First-principles data

compound, space group, theory, E_f [eV/atom]
YTiRuAg, P4mm, r2SCAN meta-GGA, -0.35